* CrB-type zirconium monosilicide, neutral zirconium interstitial (Zr_i), calculated in a cell of 24 atoms: GGA-PBEsol largest displacement of a host atom 2.122 angstrom